LDA gives spinel Mg₂VO₄ a magnetization M of 0.1 Bohr magnetons per atom.
r²SCAN gives Ca₂MnGaO₅ (No. 9) a magnetization M of 0.4 Bohr magnetons per atom.
PBE+U predicts that LiMnRhO₄ (No. 74) (+2% [100] uniaxial strain) has a magnetization M of 0.4 Bohr magnetons per atom.
WC predicts that copper cobalt tin selenide (No. 42) (strained +0.75% in shear between [100] and [010]) has a magnetization M of 0.0 Bohr magnetons per atom.
GGA-PBE gives ReSSe (No. 187) (fixed WSSe cell) a magnetization M of 0.0 Bohr magnetons per atom.
r²SCAN predicts that Li2CuMn3O8 (R-3m) has a magnetization M of 0.7 Bohr magnetons per atom.
revPBE predicts that B2 CoTi (Pm-3m) has a magnetization M of 0.4 Bohr magnetons per atom.
PBE+U predicts that CdMnTe₂ (No. 8) has a magnetization M of 0.0 Bohr magnetons per atom.
vdW-DF-C09 predicts that FeMoPBi (No. 6) (fixed FeMoPSb cell) has a magnetization M of 0.1 Bohr magnetons per atom.
r²SCAN gives Fe₃V₂O₈ (No. 64) a magnetization M of 0.9 Bohr magnetons per atom.
r²SCAN gives MnNiB₂P₂ (No. 6) a magnetization M of 0.4 Bohr magnetons per atom.
LDA gives MoV₃Se₈ (No. 12) (-0.8% biaxial strain parallel to (001)) a magnetization M of 0.2 Bohr magnetons per atom.